Relaxed structures from a DFT study of interstitial H in BAs (F-43m)

They can include metastable forms and reference structures, such as a clean host or a free molecule. Learned potentials proposed many of the starting structures, and made any amorphous part.

A periodic cell (As108B108H, charge -1), relaxed in HSE06:
217
Lattice="0 14.3535 0 -14.3535 0 0 0 0 14.3535" pbc="T T T"
B -9.565 0.001 -0.001
B -11.914 2.439 0.026
B -7.174 2.392 0
B -2.402 2.389 0.003
B -9.549 4.804 0
B -4.786 4.786 -0.001
B 0.001 4.789 -0.001
B -11.961 7.179 0
B -7.175 7.179 0.001
B -2.393 7.177 0.001
B -9.567 9.568 -0.001
B -4.795 9.559 0.009
B -0.003 9.571 0.002
B -2.404 11.949 0.039
B -11.964 11.951 0.003
B -7.176 11.96 0.001
B -4.782 14.351 0.002
As -13.107 1.246 1.227
As -8.371 1.196 1.197
As -3.582 1.18 1.206
As -10.731 3.622 1.199
As -5.978 3.586 1.197
As -1.194 3.583 1.194
As -13.157 5.983 1.197
As -8.364 5.99 1.196
As -3.588 5.979 1.197
As -10.768 8.376 1.197
As -5.985 8.368 1.197
As -1.199 8.374 1.198
As -13.173 10.772 1.206
As -8.374 10.766 1.197
As -3.6 10.753 1.197
As -10.77 13.159 1.194
As -5.98 13.155 1.198
As -1.196 13.157 1.196
B -7.176 -0.001 2.393
B -9.563 2.397 2.394
B -4.782 2.385 2.391
B -0.003 2.389 2.402
B -11.957 4.79 2.394
B -7.174 4.784 2.392
B -2.391 4.78 2.391
B -9.569 7.179 2.392
B -4.786 7.174 2.394
B -0.001 7.177 2.393
B -11.969 9.571 2.391
B -7.179 9.568 2.394
B -2.397 9.566 2.397
B -0.039 11.949 2.404
B -9.573 11.962 2.391
B -4.787 11.956 2.397
B -2.404 14.314 2.404
B -11.964 14.35 2.402
As -10.763 1.195 3.589
As -5.98 1.192 3.592
As -1.206 1.18 3.582
As -13.159 3.59 3.589
As -8.369 3.588 3.59
As -3.587 3.583 3.587
As -10.766 5.985 3.59
As -5.98 5.978 3.589
As -1.197 5.979 3.588
As -13.161 8.374 3.592
As -8.375 8.374 3.589
As -3.59 8.37 3.59
As -10.771 10.766 3.587
As -5.983 10.764 3.59
As -1.197 10.753 3.6
As -13.173 13.147 3.582
As -8.374 13.157 3.588
As -3.6 13.156 3.6
B -9.567 0.001 4.786
B -11.961 2.392 4.784
B -7.175 2.391 4.785
B -2.391 2.385 4.782
B -9.568 4.785 4.783
B -4.784 4.781 4.784
B 0.001 4.786 4.786
B -11.962 7.179 4.785
B -7.177 7.176 4.784
B -2.394 7.174 4.786
B -9.572 9.57 4.784
B -4.786 9.567 4.786
B -0.009 9.559 4.795
B -11.969 11.962 4.782
B -7.179 11.96 4.786
B -2.397 11.956 4.787
B -4.795 14.345 4.795
B -0.003 14.351 4.782
As -13.159 1.194 5.977
As -8.371 1.195 5.98
As -3.592 1.192 5.98
As -10.764 3.589 5.978
As -5.98 3.587 5.98
As -1.197 3.586 5.977
As -13.158 5.983 5.98
As -8.373 5.98 5.981
As -3.589 5.978 5.98
As -10.767 8.373 5.98
As -5.981 8.372 5.981
As -1.197 8.368 5.985
As -13.161 10.762 5.98
As -8.375 10.764 5.98
As -3.59 10.764 5.983
As -10.768 13.156 5.977
As -5.985 13.156 5.985
As -1.199 13.155 5.979
B -11.961 0 7.174
B -7.175 -0.001 7.175
B -2.393 -0.001 7.176
B -9.567 2.393 7.173
B -4.785 2.391 7.175
B 0 2.392 7.174
B -11.96 4.786 7.173
B -7.176 4.784 7.176
B -2.392 4.784 7.174
B -9.569 7.177 7.176
B -4.784 7.176 7.177
B -0.001 7.179 7.175
B -11.962 9.569 7.175
B -7.177 9.569 7.177
B -2.394 9.568 7.179
B -9.569 11.962 7.174
B -4.786 11.96 7.179
B -0.001 11.96 7.176
As -10.762 1.197 8.368
As -5.98 1.195 8.371
As -1.197 1.196 8.371
As -13.157 3.592 8.368
As -8.373 3.588 8.373
As -3.591 3.588 8.369
As -10.765 5.981 8.373
As -5.981 5.98 8.373
As -1.196 5.99 8.364
As -13.158 8.373 8.371
As -8.373 8.373 8.373
As -3.589 8.374 8.375
As -10.766 10.763 8.369
As -5.98 10.764 8.375
As -1.197 10.766 8.374
As -13.157 13.156 8.371
As -8.364 13.157 8.364
As -3.588 13.157 8.374
B -9.549 0 9.549
B 0 4.804 9.549
B -4.786 0.001 9.567
B 0.001 0.001 9.564
B -11.961 2.392 9.562
B -7.173 2.393 9.567
B -2.394 2.397 9.563
B -9.57 4.784 9.57
B -4.783 4.785 9.568
B -11.96 7.18 9.567
B -7.176 7.177 9.569
B -2.392 7.179 9.569
B -9.568 9.57 9.568
B -4.784 9.57 9.572
B 0.001 9.568 9.567
B -11.957 11.959 9.563
B -7.174 11.962 9.569
B -2.391 11.962 9.573
As -1.199 3.622 10.731
As -10.731 13.154 10.731
As -13.156 1.197 10.756
As -8.368 1.197 10.761
As -3.59 1.195 10.763
As -10.766 3.587 10.766
As -5.978 3.589 10.764
As -13.157 5.986 10.761
As -8.373 5.981 10.765
As -3.591 5.985 10.765
As -10.764 8.375 10.764
As -5.98 8.373 10.767
As -1.197 8.376 10.768
As -13.159 10.764 10.763
As -8.369 10.763 10.765
As -3.587 10.766 10.771
As -5.978 13.156 10.768
As -1.194 13.159 10.77
B -0.026 2.439 11.914
B -11.914 14.328 11.914
B -7.174 0 11.961
B -9.562 2.392 11.961
B -4.784 2.392 11.961
B -11.961 4.791 11.961
B -7.173 4.786 11.96
B -2.394 4.79 11.957
B -9.567 7.18 11.96
B -4.785 7.179 11.962
B 0 7.179 11.961
B -11.961 9.57 11.961
B -7.175 9.569 11.962
B -2.391 9.571 11.969
B -9.563 11.959 11.957
B -4.782 11.962 11.969
B -0.003 11.951 11.964
B -2.402 14.35 11.964
As -1.227 1.246 13.107
As -13.107 13.126 13.107
H -13.247 1.106 13.247
As -10.756 1.197 13.156
As -5.977 1.194 13.159
As -13.156 3.598 13.156
As -8.368 3.592 13.157
As -3.59 3.59 13.159
As -10.762 5.986 13.157
As -5.98 5.983 13.158
As -1.197 5.983 13.157
As -13.159 8.376 13.159
As -8.371 8.373 13.158
As -3.592 8.374 13.161
As -10.763 10.764 13.159
As -5.98 10.762 13.161
As -1.206 10.772 13.173
As -3.582 13.147 13.173
As -8.371 13.156 13.157
B -13.94 0.413 13.94

A periodic cell (As108B108H, net moment 1 μB), relaxed in HSE06:
217
Lattice="0 14.3535 0 -14.3535 0 0 0 0 14.3535" pbc="T T T"
B -9.562 0 0.006
B 0.001 0 0.002
B -11.955 2.394 0.009
B -7.174 2.392 0
B -2.392 2.393 0.002
B -14.351 4.79 0.009
B -9.567 4.785 0.002
B -4.785 4.784 0.001
B -11.96 7.179 0.002
B -7.177 7.176 -0.001
B -2.392 7.183 0.006
B -9.57 9.569 -0.001
B -0.001 9.571 0
B -11.962 11.961 0.001
As -13.157 1.197 1.199
As -8.375 1.196 1.194
As -3.59 1.195 1.194
As -10.762 3.591 1.202
As -5.98 3.588 1.196
As -1.195 3.589 1.199
As -13.155 5.983 1.202
As -8.372 5.981 1.197
As -3.588 5.979 1.196
As -10.765 8.374 1.197
As -5.981 8.371 1.194
As -1.196 8.371 1.194
As -13.157 10.766 1.196
As -8.375 10.764 1.194
As -3.591 10.76 1.188
As -10.767 13.158 1.196
As -5.986 13.155 1.188
As -1.197 13.156 1.194
B -11.964 0 2.394
B -9.569 2.392 2.394
B -4.788 2.389 2.39
B -0.001 2.391 2.395
B -11.961 4.785 2.397
B -7.177 4.782 2.392
B -2.393 4.782 2.394
B -9.57 7.176 2.392
B -4.787 7.171 2.39
B -0.001 7.177 2.394
B -11.964 9.569 2.392
B -7.18 9.565 2.388
B -2.396 9.555 2.378
B -9.574 11.959 2.39
B -4.792 11.953 2.379
B -0.003 11.958 2.39
B -7.19 14.35 2.378
B -2.397 14.349 2.388
As -10.767 1.197 3.591
As -6.005 1.19 3.564
As -1.201 1.191 3.586
As -13.159 3.587 3.592
As -8.373 3.588 3.589
As -3.588 3.583 3.59
As -10.765 5.981 3.591
As -5.981 5.976 3.588
As -1.196 5.978 3.591
As -13.157 8.373 3.589
As -8.375 8.371 3.587
As -3.591 8.365 3.583
As -1.202 10.741 3.564
As -10.769 10.765 3.588
As -5.986 10.76 3.583
As -3.6 13.146 3.571
As -13.162 13.157 3.59
As -8.381 13.155 3.583
B -2.403 11.917 4.74
B -4.829 14.343 4.74
B -9.572 -0.001 4.784
B -11.964 2.391 4.79
B -7.179 2.389 4.781
B -2.397 2.376 4.787
B -9.568 4.784 4.784
B -4.784 4.78 4.785
B -0.001 4.781 4.79
B -11.962 7.178 4.784
B -7.179 7.171 4.782
B -2.393 7.174 4.784
B -9.574 9.567 4.782
B -4.792 9.556 4.776
B -0.003 9.567 4.781
B -11.965 11.962 4.785
B -7.189 11.953 4.776
B -0.016 14.349 4.787
As -3.647 1.17 5.922
As -1.223 13.099 5.922
As -13.163 1.194 5.988
As -8.375 1.195 5.979
As -10.762 3.592 5.983
As -5.978 3.583 5.98
As -1.198 3.583 5.988
As -13.154 5.984 5.983
As -8.372 5.979 5.981
As -3.588 5.977 5.981
As -10.767 8.373 5.981
As -5.986 8.365 5.978
As -1.197 8.371 5.979
As -3.6 10.748 5.969
As -13.162 10.767 5.98
As -8.381 10.76 5.978
As -5.998 13.146 5.969
As -10.768 13.158 5.981
B -2.6 14.146 6.969
B -11.961 0.003 7.18
B -9.567 2.393 7.177
B -4.781 2.376 7.172
B -14.287 2.459 7.181
B -11.927 4.819 7.177
B -7.174 4.782 7.176
B -2.389 4.785 7.18
B -9.562 7.183 7.177
B -4.785 7.173 7.175
B 0.001 7.179 7.177
B -11.964 9.571 7.176
B -7.19 9.555 7.173
B -2.397 9.565 7.172
B -4.829 11.917 7.166
B -9.572 11.961 7.175
B -0.016 11.964 7.172
B -7.181 14.349 7.172
H -1.904 0.488 7.664
As -3.647 13.099 8.346
As -10.761 1.199 8.376
As -5.983 1.191 8.368
As -13.105 3.641 8.381
As -8.37 3.589 8.373
As -3.58 3.583 8.37
As -10.747 5.999 8.376
As -5.978 5.978 8.373
As -1.193 5.985 8.376
As -13.157 8.376 8.373
As -8.375 8.371 8.372
As -3.59 8.371 8.371
As -6.005 10.741 8.367
As -10.767 10.768 8.373
As -1.201 10.763 8.368
As -13.163 13.165 8.37
As -8.375 13.156 8.371
As -0.892 1.5 8.677
B -14.287 0.004 9.636
B -9.567 0 9.57
B -11.942 2.402 9.579
B -7.174 2.391 9.567
B -2.388 2.459 9.636
B -14.344 4.803 9.579
B -9.56 4.79 9.571
B -4.779 4.781 9.568
B -11.955 7.186 9.571
B -7.174 7.177 9.568
B -2.392 7.179 9.57
B -9.569 9.571 9.568
B -4.788 9.567 9.565
B -0.001 9.572 9.567
B -11.964 11.967 9.568
B -7.179 11.958 9.565
B -2.397 11.964 9.553
B -4.781 14.349 9.553
As -13.105 1.204 10.817
As -8.37 1.197 10.765
As -3.58 1.194 10.759
As -10.752 3.596 10.773
As -5.977 3.587 10.763
As -1.188 3.641 10.817
As -13.15 5.994 10.773
As -8.367 5.983 10.767
As -3.586 5.984 10.769
As -10.762 8.379 10.767
As -5.98 8.373 10.765
As -1.195 8.376 10.765
As -13.159 10.769 10.763
As -8.373 10.766 10.765
As -3.588 10.767 10.76
As -10.762 13.16 10.769
As -5.979 13.157 10.76
As -1.198 13.165 10.759
B -11.927 0.001 11.995
B -7.174 0 11.959
B -2.389 0.003 11.961
B -14.344 2.402 11.98
B -9.56 2.394 11.967
B -4.779 2.391 11.958
B -11.956 4.789 11.966
B -7.171 4.785 11.961
B -2.391 4.819 11.995
B -14.351 7.186 11.967
B -9.567 7.179 11.962
B -4.785 7.178 11.96
B -11.961 9.574 11.961
B -7.177 9.569 11.959
B -2.393 9.571 11.959
B -9.568 11.961 11.96
B -4.784 11.962 11.957
B -0.001 11.967 11.958
As -10.747 1.2 13.175
As -5.978 1.197 13.155
As -1.193 1.199 13.161
As -13.15 3.596 13.171
As -8.367 3.591 13.16
As -3.586 3.592 13.161
As -10.761 5.984 13.161
As -5.978 5.981 13.157
As -1.192 5.999 13.175
As -13.155 8.379 13.16
As -8.372 8.374 13.157
As -3.588 8.373 13.155
As -10.765 10.768 13.157
As -5.981 10.765 13.153
As -1.196 10.768 13.155
As -13.154 13.16 13.161
As -8.372 13.158 13.155
As -3.588 13.158 13.154
B -4.787 9.567 14.348
B -7.179 11.959 14.348
B -4.785 -0.001 14.35
B -2.393 11.961 14.35

A periodic cell (As108B108H, charge +1), relaxed in HSE06:
217
Lattice="0 14.3535 0 -14.3535 0 0 0 0 14.3535" pbc="T T T"
B -9.568 0.001 -0.001
B -9.57 4.787 0
B -4.789 4.791 -0.001
B -11.961 7.177 0.002
B -7.176 7.179 0
B -2.393 7.176 -0.001
B -9.567 9.567 0.002
B -4.781 9.571 -0.001
B -0.007 9.567 0.003
B -11.955 11.963 0.004
As -1.401 13.374 0.98
As -13.152 1.206 1.204
As -8.374 1.198 1.195
As -3.634 1.241 1.176
As -10.764 3.59 1.197
As -5.993 3.6 1.192
As -1.198 3.596 1.194
As -13.156 5.979 1.197
As -8.372 5.981 1.196
As -3.59 5.983 1.195
As -10.752 8.36 1.198
As -5.979 8.375 1.197
As -1.194 8.366 1.198
As -13.119 10.724 1.19
As -8.372 10.764 1.196
As -3.589 10.772 1.201
As -10.759 13.156 1.197
As -5.987 13.16 1.193
H -0.849 12.309 2.04
B -7.179 0.002 2.392
B -2.445 0.058 2.392
B -9.569 2.392 2.392
B -4.807 2.414 2.398
B -0.002 2.4 2.39
B -11.959 4.784 2.393
B -7.181 4.789 2.394
B -2.395 4.787 2.392
B -14.35 7.172 2.396
B -9.562 7.17 2.396
B -4.784 7.177 2.392
B -11.937 9.544 2.404
B -7.176 9.569 2.392
B -2.381 9.565 2.393
B -9.565 11.959 2.394
B -4.79 11.964 2.389
B -11.955 14.349 2.39
B -14.178 11.782 2.571
As -10.763 1.197 3.59
As -5.984 1.197 3.589
As -1.194 1.205 3.584
As -13.156 3.591 3.59
As -8.372 3.587 3.589
As -3.591 3.594 3.589
As -10.76 5.975 3.591
As -5.981 5.982 3.589
As -1.196 5.979 3.59
As -13.147 8.354 3.598
As -8.369 8.37 3.59
As -3.588 8.371 3.59
As -10.753 10.759 3.594
As -5.981 10.764 3.589
As -13.119 13.163 3.629
As -8.372 13.157 3.589
As -3.589 13.152 3.581
As -1.185 10.689 3.664
B -4.781 0.001 4.783
B -11.962 2.392 4.784
B -7.177 2.392 4.786
B -2.396 2.394 4.784
B -9.566 4.781 4.787
B -4.786 4.786 4.786
B 0.001 4.783 4.786
B -11.952 7.165 4.791
B -7.175 7.176 4.786
B -2.39 7.173 4.787
B -14.331 9.52 4.833
B -9.562 9.564 4.79
B -4.783 9.569 4.784
B -11.937 11.949 4.809
B -7.176 11.961 4.785
B -2.381 11.96 4.788
B -9.567 14.351 4.786
B -0.007 14.35 4.786
As -13.158 1.197 5.98
As -8.373 1.196 5.981
As -3.588 1.196 5.98
As -10.764 3.586 5.982
As -5.982 3.589 5.98
As -1.196 3.588 5.98
As -13.154 5.974 5.986
As -8.371 5.979 5.982
As -3.59 5.98 5.981
As -1.195 8.347 6.006
As -10.76 8.368 5.985
As -5.979 8.372 5.981
As -13.147 10.755 5.999
As -8.369 10.763 5.983
As -3.588 10.763 5.982
As -10.753 13.155 5.993
As -5.979 13.156 5.979
As -1.194 13.156 5.987
B -7.176 0 7.174
B -2.393 0 7.177
B -9.569 2.391 7.177
B -4.786 2.393 7.174
B -0.001 2.392 7.176
B -11.959 4.78 7.179
B -7.177 4.784 7.177
B -2.393 4.784 7.176
B -14.349 7.161 7.192
B -9.566 7.174 7.18
B -4.784 7.177 7.177
B -11.952 9.562 7.188
B -7.175 9.567 7.178
B -2.39 9.566 7.18
B -14.35 11.958 7.181
B -9.562 11.958 7.183
B -4.784 11.961 7.176
B -11.961 14.352 7.177
As -10.766 1.196 8.372
As -5.983 1.198 8.368
As -1.197 1.197 8.371
As -13.157 3.587 8.373
As -8.374 3.589 8.372
As -3.591 3.591 8.369
As -10.764 5.979 8.374
As -5.982 5.981 8.372
As -1.196 5.974 8.379
As -13.154 8.368 8.379
As -8.371 8.372 8.374
As -3.59 8.372 8.373
As -10.76 10.762 8.379
As -5.981 10.764 8.372
As -1.196 10.763 8.375
As -13.156 13.157 8.374
As -8.372 13.157 8.372
As -3.59 13.158 8.371
B -9.57 0 9.566
B -4.789 0.001 9.562
B 0 0.001 9.566
B -11.96 2.392 9.568
B -7.179 2.393 9.566
B -2.393 2.396 9.563
B -14.352 4.783 9.57
B -9.569 4.784 9.569
B -4.786 4.786 9.567
B -11.959 7.174 9.573
B -7.177 7.176 9.569
B -2.393 7.177 9.569
B -9.566 9.567 9.573
B -4.786 9.567 9.567
B 0.001 9.567 9.57
B -11.959 11.961 9.569
B -7.181 11.96 9.564
B -2.395 11.961 9.566
As -13.156 1.196 10.761
As -8.377 1.199 10.761
As -3.597 1.205 10.752
As -10.766 3.589 10.764
As -5.985 3.592 10.761
As -1.2 3.593 10.76
As -13.157 5.98 10.767
As -8.374 5.982 10.764
As -3.591 5.984 10.763
As -10.764 8.372 10.767
As -5.982 8.373 10.765
As -1.196 8.373 10.765
As -13.156 10.764 10.763
As -8.372 10.764 10.766
As -3.591 10.764 10.759
As -10.764 13.156 10.764
As -5.993 13.161 10.753
As -1.198 13.159 10.758
B -2.402 0.007 11.941
B -14.346 2.405 11.948
B -4.807 11.955 11.939
B -11.958 0.002 11.959
B -7.184 0.002 11.955
B -9.571 2.394 11.959
B -4.79 2.397 11.956
B -11.96 4.785 11.961
B -7.179 4.787 11.96
B -2.393 4.791 11.957
B -9.569 7.177 11.962
B -4.785 7.179 11.96
B -0.001 7.177 11.961
B -11.962 9.569 11.962
B -7.177 9.567 11.961
B -2.396 9.57 11.959
B -9.569 11.961 11.961
B -0.002 11.963 11.954
As -5.996 1.206 13.147
As -1.215 1.226 13.127
As -3.597 3.601 13.148
As -1.194 10.769 13.148
As -13.152 13.15 13.147
As -3.634 13.177 13.112
As -10.764 1.197 13.156
As -13.156 3.592 13.157
As -8.377 3.593 13.155
As -10.766 5.982 13.157
As -5.983 5.985 13.155
As -1.197 5.982 13.156
As -13.158 8.373 13.156
As -8.373 8.373 13.157
As -3.588 8.373 13.157
As -10.763 10.763 13.156
As -5.984 10.764 13.156
As -8.375 13.158 13.155
B -14.324 0.037 14.316
B -4.806 0.01 14.343
B -2.402 2.412 14.346
B -2.445 11.962 14.295
B -11.958 2.394 14.351
B -7.185 2.398 14.352
B 0 4.787 14.352
B -7.179 11.962 14.351

A periodic cell (As108B108H, charge +1), relaxed in HSE06:
217
Lattice="0 14.3535 0 -14.3535 0 0 0 0 14.3535" pbc="T T T"
B -14.35 0.001 0.001
B -9.564 -0.001 0.002
B -11.954 2.395 0.006
B -2.391 2.395 0.001
B -14.351 4.791 0.006
B -9.565 4.786 0
B -4.785 4.785 -0.001
B -11.959 7.18 0
B -2.393 7.182 0.002
B -11.96 11.96 -0.001
As -13.154 1.197 1.196
As -8.371 1.197 1.193
As -3.588 1.196 1.193
As -10.76 3.592 1.199
As -5.98 3.589 1.194
As -1.194 3.591 1.196
As -13.154 5.985 1.199
As -8.371 5.982 1.195
As -3.588 5.98 1.194
As -10.763 8.374 1.195
As -5.981 8.372 1.193
As -1.195 8.374 1.193
As -13.156 10.766 1.194
As -8.373 10.765 1.193
As -3.589 10.763 1.19
As -10.765 13.157 1.194
As -5.982 13.156 1.19
As -1.195 13.157 1.193
B -11.96 0.001 2.39
B -14.351 2.394 2.39
B -9.565 2.393 2.392
B -4.785 2.391 2.389
B -11.958 4.787 2.392
B -7.176 4.784 2.39
B -2.391 4.785 2.39
B -9.568 7.177 2.39
B -4.786 7.174 2.388
B 0.001 7.18 2.392
B -11.961 9.569 2.39
B -7.179 9.567 2.387
B -2.395 9.563 2.384
B -9.572 11.96 2.388
B -4.789 11.956 2.383
B -0.001 11.96 2.389
B -7.182 14.35 2.383
B -2.394 14.352 2.387
As -10.763 1.196 3.585
As -5.993 1.195 3.574
As -1.196 1.195 3.58
As -13.156 3.59 3.585
As -8.371 3.589 3.587
As -3.589 3.59 3.584
As -10.763 5.982 3.587
As -5.981 5.979 3.585
As -1.196 5.983 3.585
As -13.156 8.375 3.587
As -8.373 8.372 3.585
As -3.59 8.368 3.581
As -10.766 10.764 3.585
As -5.984 10.761 3.582
As -1.197 10.753 3.574
As -13.155 13.156 3.584
As -8.378 13.155 3.581
As -3.594 13.152 3.575
B -9.568 0 4.781
B -0.003 0.003 4.777
B -11.958 2.395 4.78
B -7.176 2.391 4.783
B -2.389 2.389 4.777
B -14.35 4.787 4.78
B -9.567 4.785 4.782
B -4.783 4.784 4.783
B -11.96 7.178 4.782
B -7.178 7.173 4.78
B -2.392 7.177 4.781
B -9.572 9.567 4.78
B -4.791 9.558 4.774
B -0.001 9.569 4.783
B -2.403 11.937 4.758
B -11.961 11.962 4.783
B -7.187 11.955 4.774
B -4.809 14.342 4.758
As -3.628 1.202 5.94
As -1.189 13.117 5.941
As -13.146 1.189 5.973
As -8.373 1.196 5.977
As -10.76 3.589 5.977
As -5.979 3.59 5.979
As -1.203 3.599 5.973
As -13.157 5.985 5.977
As -8.372 5.98 5.978
As -3.589 5.984 5.977
As -10.766 8.373 5.978
As -5.985 8.367 5.976
As -1.196 8.372 5.977
As -3.597 10.747 5.968
As -13.155 10.766 5.979
As -8.378 10.76 5.976
As -5.998 13.148 5.968
As -10.762 13.157 5.977
B -2.571 14.175 6.999
B -14.315 2.43 7.146
B -11.953 0.003 7.176
B -9.565 2.394 7.175
B -4.785 2.389 7.182
B -11.947 4.798 7.167
B -7.175 4.785 7.176
B -2.389 4.792 7.177
B -14.351 7.18 7.175
B -9.57 7.176 7.173
B -4.785 7.176 7.174
B -11.96 9.57 7.176
B -7.191 9.554 7.17
B -2.395 9.565 7.172
B -4.832 11.913 7.152
B -9.569 11.96 7.174
B -0.002 11.96 7.182
B -7.18 14.351 7.172
H -2.047 0.355 8.024
As -10.757 1.199 8.373
As -5.986 1.195 8.369
As -13.126 3.619 8.39
As -8.37 3.59 8.372
As -3.583 3.598 8.369
As -10.759 5.986 8.375
As -5.979 5.981 8.371
As -1.193 5.988 8.373
As -13.155 8.375 8.372
As -8.378 8.367 8.371
As -3.589 8.372 8.371
As -6.005 10.74 8.37
As -10.764 10.766 8.371
As -1.197 10.759 8.369
As -3.663 13.082 8.36
As -13.147 13.162 8.369
As -8.374 13.156 8.371
As -0.978 1.413 8.576
B -14.295 0.001 9.62
B -9.565 0 9.569
B -4.787 -0.001 9.556
B -11.941 2.4 9.576
B -7.176 2.393 9.568
B -2.39 2.451 9.62
B -14.345 4.805 9.577
B -9.562 4.789 9.568
B -4.783 4.787 9.571
B -11.956 7.183 9.568
B -7.175 7.177 9.568
B -2.391 7.18 9.569
B -14.352 9.569 9.568
B -9.568 9.57 9.568
B -4.786 9.566 9.565
B -11.958 11.962 9.571
B -7.179 11.959 9.565
B -2.392 11.958 9.556
As -13.111 1.216 10.809
As -8.37 1.197 10.765
As -3.58 1.191 10.764
As -10.751 3.598 10.772
As -5.979 3.589 10.763
As -1.175 3.635 10.809
As -13.147 5.994 10.772
As -8.368 5.984 10.765
As -3.588 5.987 10.766
As -10.762 8.377 10.765
As -5.98 8.373 10.765
As -1.195 8.375 10.765
As -13.156 10.766 10.763
As -8.372 10.765 10.765
As -3.589 10.764 10.763
As -10.759 13.157 10.766
As -5.981 13.156 10.763
As -1.201 13.165 10.764
B -7.175 0.001 11.959
B -2.388 0.004 11.965
B -14.342 2.403 11.981
B -9.561 2.394 11.964
B -4.782 2.394 11.956
B -11.955 4.79 11.964
B -7.173 4.786 11.96
B -2.397 4.807 11.982
B -14.351 7.184 11.964
B -9.566 7.179 11.96
B -4.785 7.179 11.961
B -11.959 9.572 11.96
B -7.176 9.569 11.959
B -2.391 9.57 11.959
B -14.352 11.963 11.956
B -9.566 11.96 11.961
B -4.783 11.962 11.958
B -11.938 14.348 11.982
As -10.752 1.2 13.167
As -5.978 1.196 13.154
As -1.192 1.2 13.162
As -13.146 3.599 13.171
As -8.368 3.591 13.158
As -3.588 3.59 13.159
As -10.76 5.985 13.159
As -5.979 5.982 13.157
As -1.191 5.993 13.168
As -13.154 8.378 13.158
As -8.371 8.374 13.156
As -3.588 8.374 13.156
As -10.764 10.766 13.157
As -5.98 10.765 13.154
As -1.196 10.767 13.154
As -13.156 13.157 13.159
As -8.371 13.157 13.156
As -3.588 13.157 13.156
B -4.785 9.569 14.35
B -7.177 11.96 14.35
B -4.784 0 14.35
B -7.173 2.393 14.351
B -7.176 7.177 14.351
B -9.568 9.569 14.351
B 0.001 9.572 14.351
B -2.391 11.961 14.35
